alpha-cristobalite SiO2 (101) surface carrying 4.9 × 10¹⁴ single silanols/cm², band of the O-H stretch of OH bonded to Ga (2 modes per cell) at the reacting site before the step Ga-O-H* + HfCl4 → Ga-O-HfCl3* + HCl (earlier: GaMe3 binds at O-H and loses Me as CH4, then H2O replaces the grafted group's Me with OH, releasing CH4 (twice)), cell area 1.6 nm²; rev-vdW-DF2; average length of the stretching bonds 0.971 Å
amorphous Si3N4 with 4.3 F and 4.3 NH per nm², band of the Si-F stretch of F bonded to Si (the higher in wavenumber of 2 such; one mode per cell), cell area 1.2 nm²; rev-vdW-DF2 (remark: one small patch, and a learned potential made the glass); average length of the stretching bonds 1.601 Å
hydroxylated (0001) surface of α-Al2O3 at a bridging OH coverage of 15.3 nm⁻², band of the symmetric Hf-O stretch of O bonded to two Al and Hf (mixed with the skeletal bend at Al bonded to six O; symmetric Al-O stretch of O bonded to two Al and Hf; one mode per cell) at the reacting site after the step O-H* + (O)2HfCl2* → (O)3HfCl* + HCl (earlier: HfCl4 binds at O-H and loses Cl as HCl, then the grafted group loses Cl as HCl to another O-H), cell area 1.4 nm²; r²SCAN+rVV10 (remark: the product may have lower forms); average length of the stretching bonds 1.912 Å; bond-projected interatomic force constant in Cartesian coordinates 24.3 eV/Å²; fraction of the band's vibrational character from the assigned motion 45 %